Computed values

- K2AuAgO4 (Amm2, orthorhombic): r²SCAN (remark: doubtful) hole mass (harmonic mean over directions) 2.607 m_e
- ordered Si0.5Sn0.5 (10-10) (P-3m1, trigonal), 11.0 Å film, hydrogen-capped: HSE06 calculated smallest direct gap 1.426 eV, surface energy relative to the bulk and H2 molecules 0.236 J/m²
- Sc12ZnIn3 (P4/mmm, tetragonal): optB88-vdW density of states within about 0.4 eV of the Fermi level 1.442 states/eV per atom
- Ca2Pt6Si3 (P31m, trigonal), Sn_Si, 1 in 9: r²SCAN density of states within about 0.4 eV of the Fermi level 0.367 states/eV per atom
- Mg3Ru2PtSn3 (P-62m, hexagonal): r²SCAN formation energy -0.3 eV per atom
- SrCuBi (11-20) (P63/mmc, hexagonal), 9.2 Å film: HSE12 electron affinity 2.9 eV
- Cd5STe3Se (Cm, monoclinic): PET-MAD-S 1.6 (machine-learned potential) elastic Debye temperature 214.5 K
- CeRuSi3 (100) (I4mm, tetragonal), 4.1 Å film: PBEsol surface energy 1.6 J/m²
- CdSn3Se4 (R-3m, rhombohedral), neutral Cd_Sn (site 2 of 2), 32-atom cell, from the pure elements: r²SCAN formation energy -0.4 eV
- K3SeO4F (I4/mcm), H substituting for F, 1 in 4: PBEsol+D3 substitution energy 5.2 eV
- AgTl2I3 (R-3, rhombohedral), Te_I (1-fold site), 1 in 18: r²SCAN calculated widest gap near the Fermi level 2.117 eV, calculated gap between filled and empty levels 0.000 eV
- Na6MgSn2 (C2/m), (001) surface, 9.2 Å film: HSE06 calculated band gap 0.3 eV
- Pt2Ge (P31m, trigonal), Pb_Pt (11-fold site), 1 in 18: r²SCAN lattice constant a 6.656 Å, lattice constant c 3.730 Å, mean distance from the doped site to its 11 nearest neighbours 3.026 Å, change in volume per atom 3.207 %
- Ti2NbRu3 (P4/mmm): PBEsol (remark: without LO-TO splitting) highest zone-center phonon 325 cm⁻¹
- TiNb2Mn3 (P4/mmm, tetragonal): AM05 density of states within about 0.2 eV of the Fermi level 0.735 states/eV per atom, largest spin moment on one atom 0.003 μB
- Ir3Si, (101) film, about 11 Å thick, with Pt for the outermost Ir: HSE06 calculated band gap 0.0 eV
- Mg14MnBi (P-6m2): r²SCAN density of states within about 0.4 eV of the Fermi level 0.438 states/eV per atom, spin polarisation near the Fermi level -12.22 %, largest spin moment on one atom 4.372 μB
- KHoS2 (R-3m, rhombohedral): HLE16 (remark: not the ground state) magnetic moment 1.0 μB per atom
- Pt2AuAg3 (P-3m1, trigonal): PET-OMat-S (machine-learned potential) shear modulus (Hill average) 42.22 GPa, Young's modulus (Hill average) 115.2 GPa, elastic constant C11 230.8 GPa, elastic constant C12 110.7 GPa, elastic constant C13 97.78 GPa, elastic constant C33 208.3 GPa
- In4SnTe5 (100) (I4/mmm, tetragonal), 4.4 Å film: r²SCAN ionization energy 5.2 eV
- HfTi2SiC4 (11-20) (P3m1, trigonal), 8.4 Å film: HSE06 calculated band gap 1.4 eV
- Ti4CuAg5 (Amm2): HSE06 calculated band gap 0.0 eV
- HfPd2P2 (P-3m1), (11-20) surface, 5.8 Å film: LDA (remark: doubtful: it includes the strain energy of another functional's geometry) surface energy 1.6 J/m²
- MgVRuCo (F-43m), neutral Ru-on-Mg antisite, 32-atom cell: BLYP density of states within about 0.4 eV of the Fermi level 0.716 states/eV per atom, spin polarisation near the Fermi level 11.51 %, net spin moment of the cell 3.83 μB, largest spin moment on one atom 0.750 μB